According to mTASK, zinc blende magnesium telluride has a calculated band gap of 4.86 eV. When it is measured, the band gap is 3.4 eV (zincblende, direct, low temperature).
According to HSE06+D3(BJ), orthorhombic silicon disulfide (Ibam) has a calculated band gap of 3.87 eV.
At the TM level, cubic Ag₃SO₄F (P-43m) shows an electron effective mass of 0.41 electron masses.
According to SevenNet-l3i5 (machine-learned potential), LaPtGe2Sn (I4mm) has a shear modulus (Hill average) of 5.04 GPa, a Young's modulus (Hill average) of 14.83 GPa, an elastic constant C11 of 104.8 GPa, an elastic constant C12 of 82.54 GPa, an elastic constant C13 of 75.27 GPa and an elastic constant C33 of 103.6 GPa.
According to PBEsol+SOC, tetragonal Ba₂CoAuN (P4/mmm) has a density of states within about 0.2 eV of the Fermi level of 0.484 states/eV per atom.
According to GGA-PBEsol, trigonal BaLaCd₂Sn₂ (P-3m1) has a density of states within about 0.2 eV of the Fermi level of 0.503 states/eV per atom, a Drude plasma energy (mean over directions) of 2.932 eV, a Drude plasma energy (in the basal plane) of 3.487 eV, a Drude plasma energy (along c) of 1.216 eV, a resistivity times mean free path, ρλ (mean over directions) of 26.91 10⁻¹⁶ Ω m² and a resistivity times mean free path, ρλ (in the basal plane) of 19.55 10⁻¹⁶ Ω m².
According to GGA-PBEsol, LaBiO2Se (P21/m) (-3% uniaxial strain along [001]) has a calculated band gap of 2.17 eV.
At the r2SCAN+rVV10 level, trigonal CaInVF₆ (P312) (-1.5% strain applied along the [0001] axis) shows a volume of 17.1 Å³ per atom.
At the GGA-PBEsol level, trigonal KSnGaF₆ (P312) shows a volume of 15.8 Å³ per atom.
According to TPSS, rhombohedral Al₆BP₇ (R3m) has a calculated band gap of 1.21 eV.
At the vdW-DF-cx level, hexagonal TaNbTe₂ (P-62m) shows a volume of 21.2 Å³ per atom.
According to vdW-DF3-opt2, tetragonal Pt₆InGe (I-42m) has a density of states within about 0.2 eV of the Fermi level of 0.519 states/eV per atom.
At the HSE level, ZnSn3O4 (Pmm2) shows a calculated smallest direct gap of 2.340 eV.
According to GGA-PBEsol, orthorhombic TaZr₂ (Cmmm) has a lowest optical phonon at the zone centre (negative if imaginary) of -49.91 cm⁻¹.
At the DFT-LDA level, Ti2Ir (I4/mcm) shows a density of states within about 0.2 eV of the Fermi level of 1.308 states/eV per atom.
According to GGA-PBEsol, trigonal Lu₂SSeH₂ (P-3m1) has a hole mass (harmonic mean over directions) of 0.181 m_e, a shear modulus (Hill average) of 79.89 GPa, a Young's modulus (Hill average) of 188.7 GPa, an elastic constant C11 of 206.0 GPa and an elastic constant C12 of 52.30 GPa.